Computed values

Compound; System; Functional; Remark; E_a(molecular desorption, 250 °C) in the Arrhenius rate law [eV]; log10 of the rate constant for non-dissociative desorption in s⁻¹ at 150 °C; log10 of the rate constant for non-dissociative desorption in s⁻¹ at 250 °C; log10 of the rate constant for non-dissociative desorption in s⁻¹ at 350 °C
amorphous SiO2 with 4.1 OH per nm²; "Mo(CO)6 adsorbed on a full inhibitor layer of butylphosphonic acid (bound by BuPO3H2 + OH* → PC4H10O3* + H2O; 3.4 per nm²), 1.45 nm² cell"; transition-state theory on optB88-vdW//r²SCAN+rVV10; "not checked against measurements; one patch of a glass that a learned potential made; the slab has a lower form; with estimated vibrations"; 0.80; 6.9; 8.7; 10.0